AlIn2GaP3Sb (space group Pm), (001) biaxial strain, ε = +0.8%; SevenNet-l3i5 (machine-learned potential); volume 25.9 Å³ per atom